ordered MgBr₁.₅Cl₀.₅, ultrathin sheet / PBE0@PBE / ionization potential (IP) 8.0 eV
In₄AlGaS₆, ultrathin sheet, lattice parameters set to In₄AlGaSe₆ values / DFT (PBE) (remark: doubtful) / ionization potential (IP) 6.2 eV